Relaxed structures from a DFT study of the etch step (*N)2(*NH)Si(NH2) + HF(g) + H2O(g) → (*N)2SiF(NH2)···*NH2 + H2O(g) (HF adding across the Si-N back bond (to *NH), with H2O as the proton's relay) on β-Si3N4(0001) with 6.0 NH2 and 6.0 NH per nm²

They can include metastable forms and reference structures, such as a clean host or a free molecule. Learned potentials proposed many of the starting structures, and made any amorphous part.

A slab (FH48N69OSi45), relaxed in r2SCAN+rVV10 with the first 60 atoms held:
164
Lattice="13.1581 0 0 -6.5791 11.3953 0 0 0 25" pbc="T T F"
H 10.907 0.976 6
H 6.859 1.361 6
H 1.971 1.461 6
H 4.328 4.775 6
H 0.28 5.159 6
H 8.55 5.26 6
H -2.251 8.573 6
H 6.859 8.958 6
H 1.971 9.058 6
H 4.546 1.866 6.36
H -0.657 2.727 6.36
H 9.269 3.005 6.359
H -2.033 5.664 6.36
H 5.922 6.525 6.36
H 2.689 6.803 6.359
H 4.546 9.463 6.36
H -0.657 10.323 6.36
H -3.89 10.602 6.359
N 8.772 0 7.197
Si 10.487 0.212 7.197
Si 7.731 1.379 7.197
Si 1.52 2.207 7.197
N -0.203 2.392 7.197
N 4.609 2.426 7.197
N 8.752 2.779 7.197
N 2.193 3.798 7.197
Si 3.908 4.011 7.197
Si 1.152 5.177 7.197
Si 8.099 6.006 7.197
N -1.97 6.225 7.197
N 6.376 6.191 7.197
N 2.173 6.577 7.197
N -4.386 7.597 7.197
Si -2.672 7.809 7.197
Si 7.731 8.975 7.197
Si 1.52 9.804 7.197
N -0.203 9.989 7.197
N 4.609 10.023 7.197
N -4.406 10.375 7.197
N 4.386 0 8.649
N 10.985 1.02 8.649
N 1.97 1.372 8.649
N 6.783 1.406 8.649
Si 5.059 1.591 8.649
Si -1.152 2.42 8.649
Si 9.251 3.586 8.649
N -2.193 3.799 8.649
N 4.406 4.818 8.649
N 0.203 5.205 8.649
N 8.549 5.171 8.649
Si -1.52 5.389 8.649
Si 5.427 6.218 8.649
Si 2.672 7.384 8.649
N 4.386 7.597 8.649
N -2.173 8.617 8.649
N 1.97 8.969 8.649
N 6.782 9.003 8.649
Si 5.059 9.188 8.649
Si -1.152 10.017 8.649
Si -3.908 11.183 8.649
N 8.772 0.002 10.12
Si 10.491 0.202 10.102
Si 7.739 1.39 10.101
Si 1.507 2.209 10.098
N -0.219 2.39 10.096
N 4.618 2.415 10.098
N 8.756 2.795 10.095
N 2.193 3.797 10.123
Si 3.911 4.001 10.099
Si 1.155 5.186 10.106
Si 8.084 6.007 10.102
N -1.96 6.209 10.097
N 6.358 6.192 10.096
N 2.181 6.588 10.095
N -4.386 7.597 10.129
Si -2.664 7.794 10.101
Si 7.74 8.987 10.101
Si 1.508 9.809 10.098
N -0.218 9.986 10.094
N 4.62 10.013 10.095
N -4.396 10.39 10.097
Si 2.668 7.406 11.546
N 1.966 8.984 11.549
N 10.979 1.005 11.555
N 1.964 1.38 11.553
N 6.799 1.407 11.556
Si 5.084 1.586 11.554
Si -1.172 2.407 11.552
Si 9.239 3.603 11.558
N 4.4 4.809 11.553
N 0.218 5.204 11.561
N 8.524 5.177 11.558
Si -1.499 5.382 11.561
Si 5.412 6.211 11.557
N -2.171 8.599 11.555
N 6.799 9.022 11.557
Si 5.078 9.192 11.557
Si -1.161 10 11.554
Si -3.906 11.2 11.557
N 4.392 -0.001 11.654
N 10.959 3.798 11.652
N 4.387 7.605 11.652
N -0.161 2.388 12.924
N 4.59 2.475 12.929
N 8.734 2.733 12.941
N -2.015 6.248 12.942
N 6.414 6.227 12.947
N 2.141 6.539 12.915
N -0.155 9.998 12.936
N 4.58 10.063 12.941
Si 10.483 0.238 13.032
Si 7.723 1.358 13.025
Si 1.529 2.225 13.001
Si 3.885 4.026 13.013
Si 1.133 5.168 13.049
Si 8.113 6.01 13.021
Si -2.681 7.82 13.018
Si 7.727 8.966 13.02
Si 1.541 9.807 13.012
N -4.395 10.33 12.95
N 2.189 3.801 13.156
N -4.388 7.6 13.179
N 2.198 11.391 13.167
H 9.485 2.7 13.628
H -2.439 5.618 13.622
H 6.101 6.945 13.602
H 4.213 9.427 13.645
H -3.614 10.233 13.602
H -0.498 10.671 13.62
H 4.473 1.878 13.738
H -0.574 2.878 13.71
H 2.656 6.817 13.739
H 1.76 0.401 14.44
N 6.759 1.244 14.449
N 8.676 5.182 14.428
N -2.253 8.734 14.423
N 6.727 8.895 14.43
N 2.064 8.971 14.444
N 10.867 1.127 14.451
N 1.862 1.409 14.518
N 4.402 4.735 14.517
N 0.287 5.216 14.527
H 5.327 5.15 14.47
H 8.357 4.236 14.578
H -0.535 5.792 14.613
H -1.274 8.932 14.567
H 6.096 9.668 14.588
H 1.532 8.155 14.719
H 11.799 1.348 14.772
H 6.155 1.976 14.79
H 3.76 5.393 14.94
H 2.744 1.633 14.983
H 0.266 4.412 15.141
H 7.213 0.789 15.227
H 10.256 0.964 15.238
H 2.179 9.584 15.24
H 8.635 5.723 15.281
H -2.691 8.416 15.276
H 7.233 8.666 15.275
H 0.853 1.959 15.386
H 4.336 3.329 15.593
F 0.094 2.419 15.929
O 4.296 2.423 16.007
H 3.956 2.553 16.895

A slab (FH48N69OSi45), relaxed in r2SCAN+rVV10 with the first 60 atoms held:
164
Lattice="13.1581 0 0 -6.5791 11.3953 0 0 0 25" pbc="T T F"
H 10.907 0.976 6
H 6.859 1.361 6
H 1.971 1.461 6
H 4.328 4.775 6
H 0.28 5.159 6
H 8.55 5.26 6
H -2.251 8.573 6
H 6.859 8.958 6
H 1.971 9.058 6
H 4.546 1.866 6.36
H -0.657 2.727 6.36
H 9.269 3.005 6.359
H -2.033 5.664 6.36
H 5.922 6.525 6.36
H 2.689 6.803 6.359
H 4.546 9.463 6.36
H -0.657 10.323 6.36
H -3.89 10.602 6.359
N 8.772 0 7.197
Si 10.487 0.212 7.197
Si 7.731 1.379 7.197
Si 1.52 2.207 7.197
N -0.203 2.392 7.197
N 4.609 2.426 7.197
N 8.752 2.779 7.197
N 2.193 3.798 7.197
Si 3.908 4.011 7.197
Si 1.152 5.177 7.197
Si 8.099 6.006 7.197
N -1.97 6.225 7.197
N 6.376 6.191 7.197
N 2.173 6.577 7.197
N -4.386 7.597 7.197
Si -2.672 7.809 7.197
Si 7.731 8.975 7.197
Si 1.52 9.804 7.197
N -0.203 9.989 7.197
N 4.609 10.023 7.197
N -4.406 10.375 7.197
N 4.386 0 8.649
N 10.985 1.02 8.649
N 1.97 1.372 8.649
N 6.783 1.406 8.649
Si 5.059 1.591 8.649
Si -1.152 2.42 8.649
Si 9.251 3.586 8.649
N -2.193 3.799 8.649
N 4.406 4.818 8.649
N 0.203 5.205 8.649
N 8.549 5.171 8.649
Si -1.52 5.389 8.649
Si 5.427 6.218 8.649
Si 2.672 7.384 8.649
N 4.386 7.597 8.649
N -2.173 8.617 8.649
N 1.97 8.969 8.649
N 6.782 9.003 8.649
Si 5.059 9.188 8.649
Si -1.152 10.017 8.649
Si -3.908 11.183 8.649
N 8.771 0.001 10.126
Si 10.491 0.202 10.101
Si 7.738 1.39 10.101
Si 1.504 2.206 10.104
N -0.22 2.391 10.096
N 4.618 2.413 10.096
N 8.756 2.794 10.095
N 2.195 3.797 10.127
Si 3.912 3.997 10.089
Si 1.157 5.187 10.102
Si 8.087 6.005 10.102
N -1.966 6.21 10.093
N 6.36 6.192 10.095
N 2.184 6.588 10.099
N 8.771 7.595 10.129
Si -2.666 7.796 10.101
Si 7.739 8.987 10.101
Si 1.507 9.804 10.106
N -0.219 9.986 10.096
N 4.618 10.012 10.093
N -4.399 10.389 10.096
N 4.417 4.806 11.548
N 0.21 5.2 11.546
N 10.986 1.004 11.554
N 1.952 1.377 11.559
N 6.793 1.419 11.556
Si 5.078 1.576 11.553
Si -1.167 2.408 11.558
Si 9.241 3.599 11.56
N 10.959 3.797 11.649
N 8.518 5.171 11.561
Si -1.506 5.382 11.554
Si 5.417 6.223 11.551
Si 2.662 7.402 11.564
N 4.385 7.603 11.649
N -2.178 8.6 11.555
N 1.959 8.979 11.56
N 6.795 9.014 11.556
Si 5.075 9.191 11.555
Si -1.162 9.997 11.558
Si -3.914 11.199 11.559
N -2.193 11.391 11.651
N -0.168 2.406 12.944
N 4.556 2.444 12.94
N 8.743 2.723 12.942
Si 3.851 3.991 12.946
N -2.017 6.254 12.93
N 2.153 6.519 12.926
N -0.158 9.994 12.938
N 4.572 10.055 12.939
N -4.414 10.335 12.947
Si 10.474 0.229 13.018
Si 7.722 1.351 13.019
Si 1.523 2.199 13.028
Si 1.12 5.167 13.025
Si 8.117 6.01 13.023
N 6.405 6.225 12.959
Si -2.684 7.823 13.02
Si 7.723 8.97 13.021
Si 1.537 9.794 13.037
N 2.179 3.799 13.151
N 8.765 7.6 13.178
N 2.193 11.39 13.172
H 4.091 1.81 13.595
H 9.505 2.67 13.619
H -0.499 3.089 13.627
H -2.384 5.622 13.638
H 6.123 6.99 13.58
H 4.145 9.42 13.613
H -3.666 10.303 13.638
H -0.509 10.645 13.638
H 2.648 6.71 13.795
H 5.443 5.139 14.23
N 10.899 1.134 14.427
N 6.719 1.261 14.421
N 4.502 4.775 14.447
N 0.135 5.048 14.427
N 8.662 5.176 14.429
N -2.25 8.719 14.432
N 6.714 8.872 14.419
N 2.121 1.435 14.452
N 2.109 9.033 14.463
H 11.873 1.344 14.585
H 6.02 1.971 14.57
H 8.387 4.213 14.557
H -0.48 5.822 14.629
H -1.267 8.889 14.59
H 6.036 9.605 14.568
H 1.807 0.503 14.674
H 1.938 8.095 14.792
H 3.876 5.573 14.915
H 4.555 4.063 15.174
H 2.327 9.647 15.232
H 10.44 0.839 15.277
H 7.183 0.996 15.277
H 2.116 2.048 15.262
H 0.655 4.765 15.252
H 8.626 5.7 15.291
H -2.705 8.406 15.278
H 7.188 8.622 15.274
F 3.006 6.375 15.603
H 2.547 5.012 16.274
O 2.345 4.07 16.531
H 2.243 4.088 17.485
